Computed values

Calculations on RuRhNiAl3 [P4mm, tetragonal] with DFT (PBE) yield a ΔH_f of -0.82 eV atom⁻¹.
With DFT-LDA, we obtain for GeSi3 [P2/m, monoclinic] a ΔH_f of 0.01 eV atom⁻¹.
With DFT-LDA, we obtain for Zn3GeTe [Pmmm, orthorhombic] a ΔH_f of 0.19 eV atom⁻¹.
With DFT (PBE), we obtain for Ba3Ga3Si2NbO14 [P321, trigonal] (remark: doubtful: it includes the strain energy of another functional's geometry) a ΔH_f of -2.60 eV atom⁻¹.
Calculations on SnSi3C2Ge2 [P3m1, trigonal] with PET-MAD-S 1.6 (machine-learned potential) yield a ΔH_f of 0.37 eV atom⁻¹.
Calculations on TlHg3O2 [Pmma] with PBE+D3 (remark: doubtful: it includes the strain energy of another functional's geometry) yield a ΔH_f of -0.08 eV atom⁻¹.
Calculations on WGe2SiO8 [P3] with DFT (PBEsol) (remark: doubtful: it includes the strain energy of another functional's geometry) yield a ΔH_f of -1.90 eV atom⁻¹.
With DFT (PBE), we obtain for InGa3As2Sb2 [Cmm2] a ΔH_f of -0.19 eV atom⁻¹.
Calculations on MgSnO2 [P4mm, tetragonal] with r2SCAN meta-GGA (remark: doubtful: it includes the strain energy of another functional's geometry) yield a ΔH_f of -1.97 eV atom⁻¹.
With rSCAN, we obtain for In2GaP3 [C2221, orthorhombic] (remark: doubtful: it includes the strain energy of another functional's geometry) a ΔH_f of -0.40 eV atom⁻¹.
Calculations on cadmium sulfide (CdS) [P63mc, hexagonal] with MACE-MPA-0 (machine-learned potential) yield a ΔH_f of -0.65 eV atom⁻¹. Measurements on CdS (ZnS type) find a formation enthalpy of -162 kJ/mol.
Calculations on Lu2GaAlO6 [C2/m, monoclinic] with DFT (PBE) (remark: doubtful: it includes the strain energy of another functional's geometry) yield a ΔH_f of -2.78 eV atom⁻¹.
With DFT (PBEsol), we obtain for SnGe2O6 [C222, orthorhombic] a ΔH_f of -1.52 eV atom⁻¹.
With DFT (PBE), we obtain for Li2ScInO4 [I-4m2] a ΔH_f of -2.34 eV atom⁻¹.
With DFT-LDA, we obtain for PtCdSeTe [P4/mmm, tetragonal] (remark: doubtful: it includes the strain energy of another functional's geometry) a ΔH_f of -0.14 eV atom⁻¹.
With PBE+D3(BJ), we obtain for Zn2AsI [P3m1, trigonal] a ΔH_f of -0.30 eV atom⁻¹.
With DFT-LDA, we obtain for Ta3NbS10 [Pm, monoclinic] a ΔH_f of -0.85 eV atom⁻¹.
Calculations on ScBN2 [P-6m2, hexagonal] with rev-vdW-DF2 yield a ΔH_f of -0.03 eV atom⁻¹.
With PBEsol+D3(BJ), we obtain for β-cristobalite silica [Fd-3m, cubic] a ΔH_f of -2.74 eV atom⁻¹. Experimentally, it has a formation enthalpy of -905.5 kJ/mol (high cristobalite, 298 K).
Calculations on BaSrHf2O6 [P4/mmm] with DFT (PBEsol) yield a ΔH_f of -3.50 eV atom⁻¹.
Calculations on bismuth monoselenide (BiSe) [P21/c, monoclinic] with PET-OMAD-S (machine-learned potential) (remark: doubtful: it includes the strain energy of another functional's geometry) yield a ΔH_f of -0.19 eV atom⁻¹. When BiSe (P-3m1) is measured, the formation enthalpy is -48.1 kJ/mol (298.15 K, direct synthesis calorimetry).
With SevenNet-0 (machine-learned potential), we obtain for Sn2GeSiO8 [Pmmm, orthorhombic] a ΔH_f of -1.76 eV atom⁻¹.
Calculations on ZrHf7Si8 [Pmmm] with PET-OMAD-S (machine-learned potential) yield a ΔH_f of -0.54 eV atom⁻¹.
With PET-OMAD-S (machine-learned potential), we obtain for Pb2SiN4 [Pm] a ΔH_f of 0.45 eV atom⁻¹.
With DFT (PBEsol), we obtain for WMoTiSi3 [Amm2] a ΔH_f of -0.38 eV atom⁻¹.
With DFT (PBE), we obtain for Nb2CGe [R-3m] a ΔH_f of -0.48 eV atom⁻¹.
With r2SCAN meta-GGA, we obtain for MoAl5 [P6322] a ΔH_f of -0.27 eV atom⁻¹.
Calculations on HfSi3C2Ge2 [Cm] with DFT (PBE) (remark: doubtful: it includes the strain energy of another functional's geometry) yield a ΔH_f of 0.05 eV atom⁻¹.
With DFT (PBE), we obtain for MnNbSb2 [P-3m1, trigonal] a ΔH_f of -0.06 eV atom⁻¹.
With DFT (PBE), we obtain for cubic perovskite SrTaO3 [Pm-3m] a ΔH_f of -2.85 eV atom⁻¹.
Calculations on Mn2NiAgAl4 [Pmmm] with DFT (PBE) yield a ΔH_f of -0.29 eV atom⁻¹.
Calculations on MgCd3Se2Te2 [P3m1, trigonal] with AM05 yield a ΔH_f of -0.58 eV atom⁻¹.